Q: What does DFT-r2SCAN give for an ordered alloy formed by replacing 1 out of every 8 Ga atoms with B in GaAs in No. 216 (neutral Ga7BAs8 supercell, space group F-43m, (111)[11-2] shear, all other stress components relaxed)?
A: The true shear stress (at 42% shear strain) is 6.32 GPa.

Q: What does RPBE give for Ru in P63/mmc (under a constant hydrostatic pressure of 8 GPa, in shear on (0001) along [1-100], other stresses relaxed, stress and strain counted from the hydrostatic state)?
A: The true shear stress (at 1.4% shear strain) is 2.70 GPa, the true shear stress (at 3.5% shear strain) is 6.67 GPa, the true shear stress (at 7% shear strain) is 12.6 GPa, the true shear stress (at 10.5% shear strain) is 16.4 GPa, the true shear stress (at 12.2% shear strain) is 17.3 GPa and the true shear stress (at 14% shear strain) is 16.9 GPa.

Task: estimate the RPBE result for Ir in No. 225 ((111)[11-2] shear at a constant hydrostatic pressure of 4 GPa, other stress components relaxed, stress and strain relative to the hydrostatic state).
Answer: true shear stress (at 1.4% shear strain) 2.71 GPa, true shear stress (at 3.5% shear strain) 6.62 GPa, true shear stress (at 7% shear strain) 12.3 GPa and true shear stress (at 10.5% shear strain) 16.6 GPa

Task: estimate the DFT-r2SCAN result for Ta in No. 229 ((110)[001] shear loading, all other σij = 0) (remark: past the first instability in r2SCAN).
Answer: true shear stress (at 17.5% shear strain) 10.3 GPa, true shear stress (at 21% shear strain) 12.3 GPa, true shear stress (at 24.5% shear strain) 14.2 GPa, true shear stress (at 28% shear strain) 15.7 GPa, true shear stress (at 31.5% shear strain) 15.8 GPa and true shear stress (at 35% shear strain) 15.7 GPa

Task: estimate the DFT-r2SCAN result for WSi2 in No. 139 (C11b crystal, (110)[1-11] shear loading, hydrostatic confining pressure held at 8 GPa, other stresses relaxed, stress and strain exclude the hydrostatic preload).
Answer: true shear stress (at 21% shear strain) 32.9 GPa, true shear stress (at 24.5% shear strain) 33.7 GPa and true shear stress (at 28% shear strain) 32.8 GPa

Task: estimate the DFT-PBEsol result for AlN in No. 186 (WZ, (10-10)[0001] shear loading, other σij = 0).
Answer: true shear stress (at 1.4% shear strain) 1.56 GPa, true shear stress (at 3.5% shear strain) 3.89 GPa, true shear stress (at 7% shear strain) 7.73 GPa, true shear stress (at 10.5% shear strain) 11.5 GPa, true shear stress (at 14% shear strain) 15.0 GPa and true shear stress (at 17.5% shear strain) 18.4 GPa

Task: estimate the DFT-PBEsol result for Cu in No. 225 (shear plane (111), shear direction [11-2], isotropic tension held at 2 GPa, remaining stresses relaxed, with the hydrostatically expanded crystal as the stress and strain reference).
Answer: true shear stress (at 15.8% shear strain) 2.37 GPa and true shear stress (at 17.5% shear strain) 2.26 GPa

Q: What does RPBE give for TaN in No. 187 (WC-type, (0001)[1-100] shear under a constant hydrostatic pressure of 8 GPa, other stress components relaxed, stress and strain relative to the hydrostatic state)?
A: The true shear stress (at 15.6% shear strain) is 27.6 GPa, the true shear stress (at 17.5% shear strain) is 27.0 GPa and the true shear stress (at 21% shear strain) is 24.3 GPa.

Task: estimate the RPBE result for W in No. 229 ((110)[1-10] shear loading, all other σij = 0).
Answer: true shear stress (at 1.4% shear strain) 2.23 GPa, true shear stress (at 3.5% shear strain) 5.45 GPa, true shear stress (at 7% shear strain) 10.4 GPa, true shear stress (at 10.5% shear strain) 14.7 GPa, true shear stress (at 14% shear strain) 17.4 GPa and true shear stress (at 15.8% shear strain) 17.9 GPa

Q: What does RPBE give for Pt in No. 225 ((111)[11-2] shear loading, all other σij = 0) (remark: so low a stress is rough, and there may be a later peak; sensitive to the electronic smearing)?
A: The true shear stress (at 10.5% shear strain) is 0.76 GPa.

Task: estimate the RPBE result for InP in No. 216 (shear plane (111), shear direction [11-2], isotropic tension held at 2 GPa, remaining stresses relaxed, with the hydrostatically expanded crystal as the stress and strain reference).
Answer: true shear stress (at 1.4% shear strain) 0.33 GPa, true shear stress (at 3.5% shear strain) 0.81 GPa, true shear stress (at 7% shear strain) 1.54 GPa, true shear stress (at 10.5% shear strain) 2.17 GPa, true shear stress (at 14% shear strain) 2.72 GPa and true shear stress (at 17.5% shear strain) 3.19 GPa

Task: estimate the RPBE result for Si3N4 in No. 176 (β-Si3N4 type, pure shear stress on the (01-10) plane in the [0001] direction).
Answer: true shear stress (at 21% shear strain) 18.2 GPa, true shear stress (at 22.5% shear strain) 18.9 GPa, true shear stress (at 23.5% shear strain) 19.0 GPa, true shear stress (at 24% shear strain) 18.9 GPa and true shear stress (at 24.5% shear strain) 18.0 GPa

Task: estimate the DFT-r2SCAN result for RhAl in Pm-3m (in shear on (112) along [-1-11], other stresses relaxed).
Answer: true shear stress (at 21% shear strain) 11.4 GPa, true shear stress (at 24.5% shear strain) 12.5 GPa, true shear stress (at 28% shear strain) 13.4 GPa, true shear stress (at 31.5% shear strain) 13.8 GPa, true shear stress (at 35% shear strain) 13.6 GPa and true shear stress (at 38.5% shear strain) 13.4 GPa

Q: What does DFT-PBEsol give for GaN in No. 186 (WZ, (0001)[1-100] shear loading, other σij = 0)?
A: The true shear stress (at 21% shear strain) is 16.0 GPa, the true shear stress (at 24.5% shear strain) is 17.6 GPa, the true shear stress (at 28% shear strain) is 18.8 GPa, the true shear stress (at 31.5% shear strain) is 19.6 GPa, the true shear stress (at 33.1% shear strain) is 19.7 GPa and the true shear stress (at 35% shear strain) is 19.5 GPa.

Task: estimate the RPBE result for CoSi2 in Fm-3m (fluorite-type structure, in shear on (001) along [110], other stresses relaxed) (remark: past the first instability in r2SCAN).
Answer: true shear stress (at 12.2% shear strain) 7.82 GPa, true shear stress (at 14% shear strain) 8.02 GPa, true shear stress (at 17.5% shear strain) 10.3 GPa, true shear stress (at 21% shear strain) 13.7 GPa, true shear stress (at 24.5% shear strain) 16.9 GPa and true shear stress (at 28% shear strain) 19.7 GPa

Task: estimate the DFT-PBEsol result for SiC in No. 186 (4H phase, sheared along [-1-123] on (11-22), remaining stresses zero).
Answer: true shear stress (at 1.4% shear strain) 2.40 GPa, true shear stress (at 3.5% shear strain) 5.86 GPa, true shear stress (at 7% shear strain) 11.2 GPa, true shear stress (at 10.5% shear strain) 16.1 GPa, true shear stress (at 14% shear strain) 20.3 GPa and true shear stress (at 17.5% shear strain) 23.9 GPa